ordered Cs₀.₅Li₀.₅I (space group P4/nmm, tetragonal) by PBEsol+SOC -> directional harmonic mean hole mass ⟨1/mh*⟩⁻¹ 0.645 m_e, arithmetic mean of the Voigt and Reuss shear moduli 3.63 GPa, Hill-averaged Young's modulus 9.93 GPa, C11 18.84 GPa, C12 18.47 GPa
Ge2SSe (space group Pmc21) by DFT (LDA) -> directional harmonic mean hole mass ⟨1/mh*⟩⁻¹ 0.328 m_e
InGa2AlO6 (space group C2/c) by vdW-DF2 (remark: doubtful) -> directional harmonic mean hole mass ⟨1/mh*⟩⁻¹ 2.292 m_e
BaBiCuSe₃ (space group P2₁/m, monoclinic) by N12 (remark: doubtful) -> directional harmonic mean hole mass ⟨1/mh*⟩⁻¹ 1.356 m_e
ClCr₂ISe₂ (space group Pmm2, orthorhombic) by MS-B86bl -> directional harmonic mean hole mass ⟨1/mh*⟩⁻¹ 0.516 m_e, largest atomic spin magnetic moment 3.087 Bohr magnetons
AlBCu₄Ga₂S₈ (space group C2, monoclinic) by DFT-r2SCAN -> directional harmonic mean hole mass ⟨1/mh*⟩⁻¹ 0.843 m_e, energy of mixing ΔE_mix (reference states: Cu₂AlGaS₄ and Cu₂GaBS₄, both in space group I-4) 16.45 meV per atom
Ca₂O₄V (space group Pbam, orthorhombic) by r2SCAN+D3(BJ)-ATM -> directional harmonic mean hole mass ⟨1/mh*⟩⁻¹ 2.816 m_e, largest atomic spin magnetic moment 0.851 Bohr magnetons
FInSe (space group C2/m, monoclinic) by PBEsol+D3(BJ) (remark: doubtful) -> directional harmonic mean hole mass ⟨1/mh*⟩⁻¹ 0.732 m_e
Pb₄Se₃Sr₂Te₃ (space group C2/m, monoclinic) by DFT-r2SCAN -> directional harmonic mean hole mass ⟨1/mh*⟩⁻¹ 0.246 m_e, energy of mixing ΔE_mix (reference states: SrPb₂Te₃ and SrPb₂Se₃, both in space group P-3m1) 22.66 meV per atom
MoS₃SeW (space group Pm, monoclinic) by r2SCAN+rVV10 -> directional harmonic mean hole mass ⟨1/mh*⟩⁻¹ 0.741 m_e
Li2SrCaMg2Si2N6 (space group C2) by DFT-PBEsol -> directional harmonic mean hole mass ⟨1/mh*⟩⁻¹ 1.326 m_e, arithmetic mean of the Voigt and Reuss shear moduli 67.98 GPa, Hill-averaged Young's modulus 167.8 GPa, frequency of the highest optical mode at Γ in the computed cell 909.0 cm^-1, energy of mixing ΔE_mix (reference states: LiCaMgSiN₃ and LiSrMgSiN₃, both in space group C2/m) 2.071 meV per atom, Poisson's ratio (Hill) 0.234
AsCa₂Li₈P₃ (space group Pm, monoclinic) by LMBJ -> directional harmonic mean hole mass ⟨1/mh*⟩⁻¹ 0.493 m_e
Li4IrO4 (space group I4/m) by TASK (remark: not the ground state; doubtful) -> directional harmonic mean hole mass ⟨1/mh*⟩⁻¹ 0.799 m_e
Pb2CdS3 (space group Cmcm) by DFT-PBEsol -> directional harmonic mean hole mass ⟨1/mh*⟩⁻¹ 0.415 m_e
Ag₄Cd₂GeS₈Sn (space group Pm, monoclinic) by DFT-PBEsol -> directional harmonic mean hole mass ⟨1/mh*⟩⁻¹ 0.230 m_e, energy of mixing ΔE_mix (reference states: Ag₂CdGeS₄ and Ag₂CdSnS₄, both in space group Pmn21) 1.974 meV per atom
CdHgTe₄Zn₂ (space group I-4, tetragonal) by DFT-HSE06 -> directional harmonic mean hole mass ⟨1/mh*⟩⁻¹ 0.189 m_e, energy of mixing ΔE_mix (reference states: HgZnTe₂ and CdZnTe₂, both in space group I-42d) 0.572 meV per atom
CsRb₃Sb₄Sr₄ (space group I4mm, tetragonal) by DFT-PBEsol -> directional harmonic mean hole mass ⟨1/mh*⟩⁻¹ 0.814 m_e, arithmetic mean of the Voigt and Reuss shear moduli 7.02 GPa, Hill-averaged Young's modulus 18.41 GPa, frequency of the highest optical mode at Γ in the computed cell 150.0 cm^-1, energy of mixing ΔE_mix (reference states: RbSrSb and CsSrSb, both in space group P4/nmm) 0.811 meV per atom, Poisson's ratio (Hill) 0.311
In3GaTe2Se2 (space group Pm) by r2SCAN+D3(BJ) -> directional harmonic mean hole mass ⟨1/mh*⟩⁻¹ 0.209 m_e, energy of mixing ΔE_mix (reference states: In₃GaSe₄ and In₃GaTe₄, both in space group R3m) 10.28 meV per atom
MgSnZn2O4 (space group Cm) by DFT (LDA) (remark: doubtful) -> directional harmonic mean hole mass ⟨1/mh*⟩⁻¹ 2.204 m_e
Cd₄SSe₄Zn (space group R3m, rhombohedral) by r2SCAN+D3(BJ) -> directional harmonic mean hole mass ⟨1/mh*⟩⁻¹ 0.292 m_e
C₄N₈SiSn (space group P-43m, cubic) by DFT-r2SCAN (remark: doubtful) -> directional harmonic mean hole mass ⟨1/mh*⟩⁻¹ 1.410 m_e
In₂N₄ScY (space group P2₁/m, monoclinic) by r2SCAN+SOC (remark: doubtful) -> directional harmonic mean hole mass ⟨1/mh*⟩⁻¹ 0.534 m_e
CsHg₂Se₄Tl (space group I222, orthorhombic) by DFT-r2SCAN (remark: doubtful) -> directional harmonic mean hole mass ⟨1/mh*⟩⁻¹ 1.426 m_e
MgAg2GeO4 (space group I-4) by DFT-PBEsol (remark: doubtful: the gap is so narrow that the bands may be inverted) -> directional harmonic mean hole mass ⟨1/mh*⟩⁻¹ 2.543 m_e
BSe (space group P-3m1) by rVV10 -> directional harmonic mean hole mass ⟨1/mh*⟩⁻¹ 0.557 m_e
CdHg₂Mg₅Te₈ (space group Pm, monoclinic) by DFT-r2SCAN -> directional harmonic mean hole mass ⟨1/mh*⟩⁻¹ 0.241 m_e, energy of mixing ΔE_mix (reference states: HgCd₃Te₄ and HgMg₃Te₄, both in space group R3m) 0.728 meV per atom
Sn3GeSSe7 (space group Cm), sheet, 1 layer by r2SCAN+D3(BJ) -> directional harmonic mean hole mass ⟨1/mh*⟩⁻¹ 0.362 m_e
ClIO₄Rb₂ (space group C2/m, monoclinic) by DFT-PBEsol -> directional harmonic mean hole mass ⟨1/mh*⟩⁻¹ 1.510 m_e, energy of mixing ΔE_mix (reference states: RbO₂Cl and RbO₂I, both in space group Cmcm) 21.61 meV per atom
Mg₄Pb₄SSe₄Te₃ (space group P1, triclinic) by DFT-HSE06 -> directional harmonic mean hole mass ⟨1/mh*⟩⁻¹ 0.414 m_e, energy of mixing ΔE_mix (reference states: MgPbSSe and MgPbTeSe, both in space group C2/m) 6.395 meV per atom
Pb4SnSeTe4 (space group R-3m) by DFT (LDA) (remark: doubtful) -> directional harmonic mean hole mass ⟨1/mh*⟩⁻¹ 0.115 m_e
In₂N₃O₆Tl (space group C2, monoclinic) by DFT-PBEsol -> directional harmonic mean hole mass ⟨1/mh*⟩⁻¹ 0.907 m_e, frequency of the highest optical mode at Γ in the computed cell 1289 cm^-1
Mg₂O₇SrTi₂ (space group Cm, monoclinic) by DFT-r2SCAN (remark: doubtful) -> directional harmonic mean hole mass ⟨1/mh*⟩⁻¹ 1.999 m_e